the elementary step SiCl3N(C(CH3)(NCH3))(CH3)* → SiCl2N(C(CH3)(NCH3))(CH3)* + Cl* on CsCl-structured RuSi(110) with mixed Ru/Si termination was studied in rev-vdW-DF2, where its r(Si···Cl) of the scissile bond in the transition structure equals 2.18 angstrom, its magnitude of the imaginary frequency at the transition state in the rigid-slab approximation equals 126 cm^-1, its Bader charge on the adsorbate in the transition state (net) equals -0.19 e and its ZPE difference between transition state and initial state equals -0.01 eV.